Calculated properties

r2SCAN + Boltzmann transport predicts that Nb5B6 (Cmmm) (with the a axis shorter than b) (remark: this method missed its lab check) has a ρ_a(373 K), phonon-limited of 15.0 μΩ cm, an electron-phonon resistivity at 373 K along [010] of 16.7 μΩ cm, a c-axis phonon-limited resistivity at 373 K of 19.0 μΩ cm and a direction-averaged phonon-limited resistivity at 373 K of 16.7 μΩ cm.